| compound | space group | theory | ΔH_f [eV atom⁻¹] |
|---|---|---|---|
| HfMoGe4 | C2/m | r²SCAN+SOC | -0.18 |
| ordered Ta0.75Nb0.25CoSi | P-43m | DFT-r2SCAN | -0.62 |
| CuAu2BiSe4 | I-42m | DFT-PBEsol | -0.02 |
| CuSiPS | R3m | DFT-PBEsol | -0.38 |